Calculated properties

A neutral vacant In site in Heusler ScPd2In [Fm-3m] (In-rich growth conditions) was studied in r²SCAN, where its formation energy E_f equals 2.7 eV.

Within r²SCAN+rVV10, a neutral vacant Te site in BaIn2Te4 (barium indium telluride) [Cccm] (Te-rich growth conditions) is found to have a formation energy E_f of 2.1 eV.

Within r²SCAN, a neutral vacant N site in SrHf3N4 (strontium hafnium nitride) [P63/mmc] (N-rich growth conditions) is found to have a formation energy E_f of 3.7 eV.

Within r²SCAN+rVV10, a neutral vacant Bi site in LaAuBi2 intermetallic [P4/nmm] (Bi-rich growth conditions) is found to have a formation energy E_f of 0.8 eV.

Within r²SCAN+rVV10, a neutral W vacancy in W(N3)6 [P-3] (W-rich) is found to have a formation energy E_f of 1.5 eV.

A neutral vacant O site in Ba3LaO4 (barium lanthanum oxide) [R-3m] (O-rich growth conditions) was studied in r²SCAN, where its formation energy E_f equals 6.5 eV.

A neutral vacant Ru site in Ca2RuGe2 (calcium ruthenium germanide) [C2/m] (Ru-rich growth conditions) was studied in r²SCAN, where its formation energy E_f equals 1.0 eV.

Within r²SCAN, a neutral vacant N site in YNbN2 (yttrium niobium nitride) [P63/mmc] (N-rich growth conditions) is found to have a formation energy E_f of 4.3 eV.

Within r²SCAN, a neutral vacant Ti site in Ti4Co4Ge7 (titanium cobalt germanide) [I4/mmm] (Ti-rich growth conditions) is found to have a formation energy E_f of 2.3 eV.

Within r²SCAN+U, a neutral vacant O site in Bi2MgMnO6 (bismuth magnesium manganese oxide) [R3] (O-rich growth conditions) is found to have a formation energy E_f of 3.0 eV.

A neutral vacant O site in La12Ni6O25 (lanthanum nickel oxide) [C222] (O-rich growth conditions) was studied in r²SCAN, where its formation energy E_f equals 0.5 eV.

Within r²SCAN, a neutral Zn vacancy in chalcopyrite ZnSnAs2 [I-42d] (Zn-rich) is found to have a formation energy E_f of 2.3 eV.